Formula, Space group, System, Functional, Largest screened d-shell local moment in the paramagnetic phase [μ_B], Maximum short-time (τ = 0) d-shell moment [μ_B], Mass enhancement m*/m
titanium(III) nitride, P6₃/mmc, pressurized to 1.5 GPa, PBEsol+DMFT, 0.098, 1.401, 1.189
corundum-type divanadium trioxide, R-3c, -, PBEsol+DMFT, 1.632, 2.064, 4.884
Ga₃Co₁₂Ir, P4/mmm, -, PBEsol+DMFT, 0.750, 1.572, 2.134
B11 AuTi, -, under biaxial strain of -3% in the (110) plane, PBEsol+DMFT, 0.126, 1.657, 1.146